Computed values

We ran HSE06 on a niobium substitutional on hafnium in 1T-hafnium disulfide and found that its Nb–S nearest-neighbour bond length for charge +1 is 2.46 Å, its Nb dopant offset from the lattice site at q = +1 is 0.02 Å, its Nb–S nearest-neighbour bond length for charge 0 is 2.46 Å, its Nb dopant offset from the lattice site at q = 0 is 0.01 Å, its Nb–S nearest-neighbour bond length for charge -1 is 2.53 Å and its Nb dopant offset from the lattice site at q = -1 is 0.00 Å.
We ran DD-RSH-CAM on a niobium substitutional on tungsten in 2H-tungsten disulfide and found that its Nb–S nearest-neighbour bond length for charge 0 is 2.42 Å, its Nb dopant offset from the lattice site at q = 0 is 0.01 Å, its Nb–S nearest-neighbour bond length for charge -1 is 2.43 Å and its Nb dopant offset from the lattice site at q = -1 is 0.02 Å.